A defect pair of a P atom occupying a Si lattice site and a Ge atom occupying a Si lattice site in β-Si₃N₄ (total spin moment of 1 μB in the 0 charge state and 0 μB in the -1 charge state, with a metastable structure in the 0 charge state) was studied in DD-r2SCAN (remark: one charge is never the lowest (negative U); it has rearranged away from the named sites; one vibration describes it poorly; such values missed their lab check), where its Huang Rhys factor (charge 0, from the geometry of charge -1) equals 28, its effective phonon energy (charge 0, along the 0/-1 configuration coordinate) equals 67 meV, its Huang Rhys factor (charge -1, from the geometry of charge 0) equals 68, its effective phonon energy (charge -1, along the 0/-1 configuration coordinate) equals 46 meV and its emission width at 0 K (hole capture at charge -1) equals 0.52 eV.
A defect pair of a vacancy on the O sublattice and an Al atom occupying a Si lattice site in alpha-quartz SiO₂ (total spin moment of 0 μB in the +1 charge state and 1 μB in the 0 charge state, with a metastable structure in the 0 charge state) was studied in DD-r2SCAN (remark: one charge is never the lowest (negative U); one vibration describes it poorly; such values missed their lab check), where its Huang Rhys factor (charge +1, from the geometry of charge 0) equals 60, its effective phonon energy (charge +1, along the +1/0 configuration coordinate) equals 27 meV, its Huang Rhys factor (charge 0, from the geometry of charge +1) equals 49, its effective phonon energy (charge 0, along the +1/0 configuration coordinate) equals 37 meV, its emission width at 0 K (electron capture at charge +1) equals 0.57 eV and its emission width at 0 K (hole capture at charge 0) equals 0.68 eV.
A C atom occupying an Al lattice site in AlN (spin-polarized, total moment 1 μB at charge state +2 and 0 μB at charge state +1) was studied in DD-r2SCAN (remark: one vibration describes it poorly; from an extrapolated curve; such values missed their lab check), where its Huang Rhys factor (charge +2, from the geometry of charge +1) equals 47.
Within DD-r2SCAN, a defect pair of H in an interstitial position and a vacancy on the Hf sublattice in monoclinic HfO₂ (total spin moment of 0 μB in the -1 charge state and 1 μB in the -2 charge state, with a metastable structure in the -2 charge state) (remark: one charge is never the lowest (negative U); one vibration describes it poorly; from an extrapolated curve; such values missed their lab check) is found to have a Huang Rhys factor (charge -1, from the geometry of charge -2) of 36.
The O self-interstitial in baddeleyite (ZrO₂) (spin-polarized, total moment 0 μB at charge state 0 and 1 μB at charge state -1) was studied in HSE06 (remark: a lower electronic state was found; one charge is never the lowest (negative U); one vibration describes it poorly; from an extrapolated curve; such values missed their lab check), where its Huang Rhys factor (charge -1, from the geometry of charge 0) equals 120.
An Al atom occupying a B lattice site in h-BN [P6₃/mmc] (spin-polarized, total moment 0 μB at charge state 0 and 1 μB at charge state -1) was studied in HISS (remark: one charge is never the lowest (negative U); one vibration describes it poorly; such values missed their lab check), where its Huang Rhys factor (charge 0, from the geometry of charge -1) equals 71, its effective phonon energy (charge 0, along the 0/-1 configuration coordinate) equals 28 meV, its effective phonon energy (charge -1, along the 0/-1 configuration coordinate) equals 27 meV and its emission width at 0 K (hole capture at charge -1) equals 0.58 eV.